First-principles data

Calculations on Zr3Nb4N7 (zirconium niobium nitride) (space group No. 8) with vdW-DF3-opt2 yield a D(E) averaged from about 0.4 eV below to about 0.4 eV above E_F of 0.305 states/eV per atom.

Calculations on hexagonal NbB2 with LDA yield a D(E) averaged from about 0.4 eV below to about 0.4 eV above E_F of 0.345 states/eV per atom.

Calculations on Ta4V4Pd intermetallic (space group No. 8) with r2SCAN yield a D(E) averaged from about 0.4 eV below to about 0.4 eV above E_F of 0.978 states/eV per atom and a mixing energy relative to Ta8Pd and V8Pd in the I4/mmm structure of 29.26 meV per atom.

With HSE06, we obtain for lead-site cadmium (Cd_Pb) (14-fold site) in Li8Pb3 intermetallic (space group No. 12) (1-in-9 replacement) a D(E) averaged from about 0.4 eV below to about 0.4 eV above E_F of 0.222 states/eV per atom.

Calculations on FeRuCo6Ni6 intermetallic (space group No. 38) with PBEsol yield a D(E) averaged from about 0.4 eV below to about 0.4 eV above E_F of 1.251 states/eV per atom, a spin polarization around the Fermi energy of -35.72 %, a maximum local spin moment of 2.210 Bohr magnetons and a mixing energy relative to RuCo3Ni3 and FeCo3Ni3 in the I4mm structure of 4.471 meV per atom.

Calculations on CdSc2In intermetallic (space group No. 12) with PBEsol yield a D(E) averaged from about 0.4 eV below to about 0.4 eV above E_F of 0.781 states/eV per atom, an isotropic shear modulus μ (Hill approximation) of 33.36 GPa, a Hill Young's modulus E_H of 87.36 GPa, a Poisson's ratio (Voigt–Reuss–Hill average) of 0.309, a longitudinal wave velocity of the polycrystalline aggregate of 4.430 km/s and a polycrystalline transverse sound velocity of 2.328 km/s.

With PBEsol, we obtain for copper-site nickel (Ni_Cu) in Pt7Cu2 intermetallic (space group No. 162) (1-in-6 replacement) a D(E) averaged from about 0.4 eV below to about 0.4 eV above E_F of 1.187 states/eV per atom, a spin polarization around the Fermi energy of -6.43 % and a maximum local spin moment of 0.728 Bohr magnetons.

Calculations on silver-site lithium (Li_Ag) in Mg13Ag2 intermetallic (space group No. 2) (1-in-6 replacement) with mBEEF (remark: doubtful) yield a D(E) averaged from about 0.4 eV below to about 0.4 eV above E_F of 0.335 states/eV per atom.

With PBEsol, we obtain for Al substituting for Zn in SrAu2ZnSn (space group I-4m2) (1 in 5) a D(E) averaged from about 0.4 eV below to about 0.4 eV above E_F of 0.449 states/eV per atom.

Calculations on Ru substituting for Si in B20 NiSi (space group P213) (1 in 16) with HSEsol yield a D(E) averaged from about 0.4 eV below to about 0.4 eV above E_F of 0.258 states/eV per atom.

With r2SCAN, we obtain for Mo substituting for Nb in a sheet of PdNb2Te6 (1 in 6) a D(E) averaged from about 0.4 eV below to about 0.4 eV above E_F of 0.285 states/eV per atom.

With r2SCAN, we obtain for Sc3Hf2NbN6 (space group C2/m) a D(E) averaged from about 0.4 eV below to about 0.4 eV above E_F of 0.293 states/eV per atom.

With PBEsol, we obtain for oxygen-site nitrogen (N_O) (next to 2 Ta) in NaBa3Ta2O9 (sodium barium tantalum oxide) (space group No. 164) (1-in-18 replacement) a D(E) averaged from about 0.4 eV below to about 0.4 eV above E_F of 0.460 states/eV per atom.

Calculations on iron-site nickel (Ni_Fe) in Sc3FeSi3 (scandium iron silicide) (space group No. 12) (1-in-6 replacement) with HSE06 yield a D(E) averaged from about 0.4 eV below to about 0.4 eV above E_F of 0.400 states/eV per atom.

With HSE12s, we obtain for Mg2RhAl4Ge2 (space group C2/m) a D(E) averaged from about 0.4 eV below to about 0.4 eV above E_F of 0.189 states/eV per atom.

Calculations on Ga substituting for Sn (next to 6 S) in NbSn2S5Se (space group P1) (1 in 8) with rVV10 yield a D(E) averaged from about 0.4 eV below to about 0.4 eV above E_F of 0.236 states/eV per atom.

With HSE03, we obtain for the neutral barium vacancy (V_Ba) in Ba2ScP2 (barium scandium phosphide) (space group No. 15) (30 atoms/cell) a D(E) averaged from about 0.4 eV below to about 0.4 eV above E_F of 0.525 states/eV per atom.

Calculations on platinum-site lead (Pb_Pt) (next to 2 Cu and 10 Pt) in Pt7Cu intermetallic (space group No. 225) (14.3% Pb doping) with r2SCAN yield a D(E) averaged from about 0.4 eV below to about 0.4 eV above E_F of 0.681 states/eV per atom.

Calculations on MoIr2 intermetallic (space group No. 62) with HSE06 yield a D(E) averaged from about 0.4 eV below to about 0.4 eV above E_F of 0.366 states/eV per atom.

Calculations on aluminum-site gold (Au_Al) (site 4 of 4) in Mo3Al8 intermetallic (space group No. 12) (1-in-24 replacement) with PBEsol yield a D(E) averaged from about 0.4 eV below to about 0.4 eV above E_F of 0.348 states/eV per atom.

With SG4, we obtain for phosphorus-site selenium (Se_P) in Ni4Ca2PAs3 (space group No. 115) (1-in-4 replacement) a D(E) averaged from about 0.4 eV below to about 0.4 eV above E_F of 0.563 states/eV per atom.

Calculations on cobalt-site iridium (Ir_Co) in TlCoF6 (thallium cobalt fluoride) (space group No. 148) (1-in-4 replacement) with PBEsol yield a D(E) averaged from about 0.4 eV below to about 0.4 eV above E_F of 0.491 states/eV per atom, a spin polarization around the Fermi energy of -81.85 %, a total magnetic moment per cell of 12 Bohr magnetons and a maximum local spin moment of 2.933 Bohr magnetons.

With HSE12, we obtain for Si substituting for C in V4SnC2Se (space group P-6m2) (1 in 8) a D(E) averaged from about 0.4 eV below to about 0.4 eV above E_F of 0.280 states/eV per atom.

With HSE06, we obtain for a neutral Cu vacancy in Ca4IrCu (space group C2/c) (24-atom cell) a D(E) averaged from about 0.4 eV below to about 0.4 eV above E_F of 0.473 states/eV per atom.